First-principles data

Within r2SCAN with HSE06 band edges, Li_{Ca} in Ca4MgSi2N6 in No. 70 (on the 16g position, fractional coordinates 0.12, 0.12, 0.47) (remark: further charges may be stable) is found to have a no. of unpaired electrons for defect charge 0 of 1 and a no. of unpaired electrons for defect charge -1 of 0.00.
The S_{N}–F_{N} complex in wurtzite GaN in No. 186 was studied in r²SCAN, where its E_bind (positive means attraction) for F_{N} (q = +2) + S_{N} (q = +1) ⇌ (F_{N}–S_{N}) (q = +3) equals -0.85 eV and its E_bind (positive means attraction) for F_{N} (q = 0) + S_{N} (q = +1) ⇌ (F_{N}–S_{N}) (q = +1) equals 0.83 eV.
The O_{i}–Ga_{Ge} complex in diamond-cubic Ge in No. 227 was studied in HSE06, where its spin magnetic moment in the -1 charge state equals 0 μ_B.
The (010) surface of BN in Fmm2 (ending in BN over BN) was studied in r2SCAN+rVV10, where its outward displacement of the outermost N atoms relative to the slab centre equals 0.02 Å and its outward displacement of the outermost B atoms relative to the slab centre equals 0.02 Å.